Calculated properties

| crystal | symmetry | system | theory | result |
|---|---|---|---|---|
| IrRh6Co7 | P3m1 | Ru substituting for Co (site 4 of 7), 4.76% Ru | r²SCAN | a 2.641 Å; cell length c 29.32 Å; average distance from the impurity site to the 12 nearest atoms 2.613 Å; change in average atomic volume 0.616 % |
| InCdSbTe | R3m, no. 160 | As_Sb, 1 in 7 | r²SCAN | a 4.601 Å; cell length c 22.72 Å; average distance from the impurity site to the 4 nearest atoms 2.662 Å; change in average atomic volume -1.538 % |
| α-VSr2O4 | I4/mmm, no. 139 | Na_V, 1 in 5 | r²SCAN | a 3.872 Å; cell length c 12.57 Å; average distance from the impurity site to the 6 nearest atoms 2.151 Å; change in average atomic volume 3.111 % |
| CaLa2CrO6 | R-3 | Cl substituting for O, 1 in 18 | r²SCAN | a 5.781 Å; cell length c 14.04 Å; mean distance between the dopant and the closest atom 2.535 Å; change in average atomic volume 5.146 % |